First-principles data

formula & symmetry & case & theory & remark & result & experiment \\
\hline
Y-Rh compound Y$_{2}$Rh & I4/mcm & - & PBE & - & atomic volume 24.8 Å³ per atom & - \\
lanthanum gold telluride (LaAuTe) & Pnma & - & r²SCAN & - & net magnetic moment μ 0.00 μB per atom & - \\
W$_{2}$CO$_{2}$ & P$\bar{6}$m2 & - & r²SCAN & - & E$_{form}$ -1.30 eV per atom & - \\
Ce-Zr-Re compound CeZrRe$_{4}$ & P$\bar{3}$m1 & - & PBE & - & mass density 14.74 g/cm3; energy relative to competing phases 6 meV atom⁻¹; cohesive energy E$_{c}$ 7.20 eV per atom; D(E$_{F}$) 1.06 per eV per atom & - \\
rhodium platinum germanide (RhPtGe) & Pnma & (001) facet & r²SCAN & - & WF 4.83 eV & - \\
Gd-Co-In compound GdCoIn$_{5}$ & P4/mmm & - & r²SCAN & - & E$_{form}$ -0.30 eV per atom & - \\
CeHfN2 & R-3m & - & r²SCAN & the magnetic order is undecided & maximum local magnetic moment 0.29 Bohr magnetons; volume magnetization μ$_{0M}$ 0.00 T; magnitude of the spin polarization at the Fermi level 0.0 %; FM stabilisation energy against the most favourable competing order -3 meV per magnetic atom & - \\
(001) surface of As-containing Si at −3% strain and a relative Sb chemical potential of −0.28 eV & - & - & r²SCAN & - & surface energy γ 0.651 J/m2; chemical potential for surface clearing -0.983 eV; chemical-potential margin to the nearest phase boundary 0.70 eV & - \\
nickel tin germanide (Ni$_{4}$SnGe$_{3}$) & P2$_{1}$/m & - & r²SCAN & - & mass density 8.33 g/cm3; cohesive energy E$_{c}$ 4.40 eV per atom; D(E$_{F}$) 0.342 per eV per atom & - \\
Th$_{2}$(CN$_{2}$)N$_{2}$ & P$\bar{3}$m1 & - & r²SCAN & - & calculated minimum direct band gap 2.44 eV & - \\
Pd-Tl compound Pd$_{3}$Tl & I4/mmm & - & r²SCAN & - & atomic volume 16.6 Å³ per atom & - \\
yttrium silver selenide (YAgSe$_{2}$) & P2$_{1}$2$_{1}$2$_{1}$ & - & r²SCAN & - & mass density 5.91 g/cm3; energy relative to competing phases 10 meV atom⁻¹; cohesive energy E$_{c}$ 4.44 eV per atom & density = 5.79 g/cm³ (orthorhombic, AgErSe2 type, X-ray density) \\
Ba$_{2}$InSbTe$_{5}$ & Cmc2$_{1}$ & - & HSE06 & - & calculated minimum direct band gap 1.51 eV & - \\
Li$_{2}$SnPoO$_{6}$ & Pnn2 & - & r²SCAN & - & atomic volume 11.6 Å³ per atom & - \\
Hf2SnN MAX phase & P63/mmc & (10-11) surface & r²SCAN & - & specific surface energy 1.35 J/m2 & - \\
calcium lanthanum hydride (CaLa$_{3}$H$_{11}$) & Pm$\bar{3}$m & - & r²SCAN & - & atomic volume 11.5 Å³ per atom & - \\
WS$_{2}$:Nb (N_Nb = 10^20.61 cm⁻³, T$_{growth}$ = 1100 °C, anion share = 0.85) & - & - & our DFT code (r2SCAN) & in holes, at the solubility limit & base-10 logarithm of the doping limit per cm³ 20.87 & - \\
threefold oxygen vacancy next to the dopant in Mg-doped HfO$_{2}$ at Δμ(O) = −2 eV & - & - & our DFT code (r2SCAN, Freysoldt) & - & trap depth of the first electron 1.05 eV; optical depth of the first trapped electron 2.09 eV; correlation energy (U) 0.739 eV; binding energy (BE) 1.77 eV & - \\
cubic perovskite cesium strontium trifluoride & - & - & HSE06 & - & calculated minimum direct band gap 8.39 eV & - \\
indium tin fluoride (InSnF$_{3}$) & P2$_{1}$2$_{1}$2$_{1}$ & - & r²SCAN & - & conduction-band density of states effective mass 1.64 m₀; electron effective mass in the lightest direction 0.34 m₀; electron effective mass in the heaviest direction 1.92 m₀; CB to CB+1 separation ΔE at the CBM k-point 0.06 eV; valence-band DOS effective mass 3.79 m₀; effective hole mass m$_{h}$* along the direction of smallest mass 1.46 m₀ & - \\
CsCl-type RhBe & - & - & PBE & - & E$_{form}$ -0.60 eV per atom & - \\
lanthanum aluminum telluride (La$_{4}$AlTe$_{3}$) & Pm$\bar{3}$m & - & r2SCAN+rVV10 & - & atomic volume 33.6 Å³ per atom & - \\
(Be, Te) co-doped GaAs–10% GaP (10^18.85 cm⁻³ Be, 10^18.8 cm⁻³ Te) annealed at 475 °C after growth at 1000 °C in 10^−1 bar of hydrogen at anion share 0.5 & - & - & VASP (PBEsol) & - & common logarithm of the number of holes per cubic centimeter 17.89; supersaturation (μ − μ$_{sat}$) -0.526 eV & - \\
ScInF6 & P2/c & - & r²SCAN & - & net magnetic moment μ 0.00 μB per atom & - \\
KNi3Sn5 & P6/mmm & - & PBE & - & mass density 5.99 g/cm3; energy relative to competing phases 31 meV atom⁻¹; cohesive energy E$_{c}$ 3.65 eV per atom; D(E$_{F}$) 0.63 per eV per atom & - \\
1.4 µm GaIn$_{3}$P$_{4}$ region doped to a level of 2.2 × 10¹⁶ per cm³ & - & - & diode avalanche simulation with ionisation coefficients from HSE06-matched PBE bands and PBE phonons & - & V$_{BR}$ 64.4 V & - \\
SrCaSiSe$_{2}$S$_{2}$ & Pnma & - & r²SCAN & - & E$_{form}$ -1.68 eV per atom & - \\
LaPt4In & F-43m & (100) surface & r2SCAN+rVV10 & - & specific surface energy 1.80 J/m2 & - \\
lead thorium bromide (PbThBr$_{6}$) & P$\bar{6}$ & - & r2SCAN+rVV10 & - & calculated band-gap energy 2.98 eV & - \\
4H polytype of SiC containing 10^20.5 Al dopant atoms/cm³ after growth at 2200 °C in a 10^−0.5 bar hydrogen ambient with anion share 1 & - & - & our DFT code (r2SCAN) & hydrogen from H2 or its compound with the anion, whichever gives it the lower chemical potential & common logarithm of the number of holes per cubic centimeter 20.50; thermal ionisation energy of the acceptor 0.160 eV; supersaturation (μ − μ$_{sat}$) -0.153 eV & - \\
a hole in MgO at strains of +1.1% and 0% & - & - & our DFT code (PBEsol+U) & - & E$_{ST}$ 0.332 eV; migration energy E$_{m}$ 0.406 eV; optical depth of the trap 1.94 eV & - \\
strontium manganese iron oxide (Sr$_{2}$MnFeO$_{6}$) & P6$_{3}$/mmc & - & r2SCAN+U & - & E$_{form}$ -2.38 eV per atom & - \\